First-principles data

At the PET-OMat-S (machine-learned potential) level, CrHfN<sub>3</sub>W (P3m1, trigonal) shows an E<sub>f</sub> of -0.7 eV per atom.

According to PET-OMat-S (machine-learned potential), Ge<sub>4</sub>MoNbTi<sub>6</sub> (C2/m, monoclinic) (remark: without LO-TO splitting) has a maximum zone-center phonon frequency (no LO-TO splitting) of 306 cm⁻¹.